First-principles data

We ran r2SCAN on tetragonal AgNbNiTa (P4mm) and found that its ΔHf is 0.10 eV atom⁻¹.
We ran MACE-MPA-0 (machine-learned potential) on tetragonal In₄NiPd (P4/mmm) and found that its V/N is 21.5 Å³ per atom.
When tetragonal sodium zinc arsenate (I4̄) is calculated with PBEsol, the Hill-averaged shear modulus GH is 16.14 GPa, the modulus of elasticity (Hill average) is 43.67 GPa, the c11 is 79.93 GPa, the c12 is 38.35 GPa and the c13 is 42.18 GPa.
When tetragonal As₄CdGe₂Mg (I4̄) (at 3 GPa) is calculated with DD-r2SCANH, the computed band gap Eg is 1.40 eV.
When trigonal CoIrO₆Y (P312) is calculated with HSE06 (remark: not the ground state; doubtful), the computed band gap Eg is 1.24 eV.
We ran PBEsol on triclinic Cd₂Mg₃Se₆Zn (P1) and found that its lowest q = 0 optical phonon frequency ν_opt (minus sign if imaginary) is 40.84 1/cm, its direction-averaged optical dielectric constant is 5.953 and its mean long-wavelength refractive index is 2.440.
We ran HSE06 on A15 PtV₃ (Pm3̄n) (+0.75% uniaxial strain along [110]) and found that its electronic density of states near the Fermi level (within about 0.2 eV) is 0.932 states/eV per atom, its energy relative to the unstrained structure is 0.656 meV atom⁻¹ and its σ (uniaxial, tension positive) is 2.146 GPa.
We ran PBEsol on rhombohedral Ge₁₁Pb₃ (R3m) (remark: without LO-TO splitting) and found that its highest Γ-point phonon frequency is 259 1/cm.
We ran r2SCAN on rhombohedral Be₃Se₂Te₃Zn₂ (R3m) and found that its computed band gap Eg is 1.60 eV.
When tetragonal Pb₆Te₇Zn (I4/mmm) is calculated with PBEsol, the V/N is 32.1 Å³ per atom.
We ran r2SCAN on tetragonal CrHf₂In (P4/mmm) (+2.4% uniaxial strain along [100]) (remark: doubtful: differences from other cells or methods may come from unequal k-meshes, smearings or other settings) and found that its lowest q = 0 optical phonon frequency ν_opt (minus sign if imaginary) is 82.46 1/cm.
When HfZrTiS6 (Cm) (+2.4% uniaxial strain along [010], other dimensions held) is calculated with rVV10, the energy relative to the unstrained structure is 5.139 meV atom⁻¹ and the σ (uniaxial, tension positive) is 3.066 GPa.
We ran PBEsol on tetragonal BLaPtRh₂ (P4/mmm) and found that its electronic density of states near the Fermi level (within about 0.4 eV) is 0.218 states/eV per atom.
We ran BEEF-vdW on CsKAgSb (P21/m) and found that its V/N is 40.7 Å³ per atom.
We ran PBEsol on NaN3 (R-3m) and found that its V/N is 14.6 Å³ per atom.
We ran OFR2 on monoclinic CrLi₃Mo₂O₆ (C2/m) (remark: not the ground state; doubtful: it includes the strain energy of another functional's geometry) and found that its ΔHf is -1.99 eV atom⁻¹.